Calculated properties

[Pd(NO3)(H2O)3]+ in aqueous media, square planar, singlet, ligand bound by 1 O; ligand, in any protonation state: nitrate by ωB97M-V/SMD//B3LYP-D4 with no outer waters -> Wiberg bond index (WBI) for Pd–O(ligand) 0.39, minimum Pd–water Wiberg bond order 0.30, largest Pd–water Wiberg bond order 0.33